First-principles data

When the etch step (*O)2SiF2 + HF(g) + MeOH(g) → (*O)SiF3 + *OH + CH3OH(g) (HF breaking the Si-O back bond, with MeOH as the proton's relay) on α-quartz SiO2(0001) slab at a geminal hydroxyl coverage of 9.7 OH/nm² (1.44 nm² surface cell) is calculated with r²SCAN+rVV10 (remark: this method missed its lab check on barriers; a higher saddle may lie on the way; a lower path may exist), the activation energy from the adsorbed state is 1.52 eV, the TS energy relative to isolated reactants is -0.02 eV, the energy barrier for the back reaction from the adsorbed product complex is 0.64 eV and the max(E_later − E_earlier) over all pairs of states on the reaction pathway, desorption included is 1.52 eV.